First-principles data

- monoclinic SrAl<sub>2</sub>O<sub>4</sub>: r2SCAN magnetic moment per atom 0.00 μ_B/atom